First-principles data

V2IrTe6 [#12] by MACE-MPA-0 (machine-learned potential) => cell volume per atom 25.4 Å³/atom
Au3SbBi2, film, in (100) orientation,, t_film ≈ 14 Å, surface ∥ parent {11-20}_hex, As replacing the outermost Bi by PBEsol => density of states within about 0.2 eV of the Fermi energy 0.428 states/eV per atom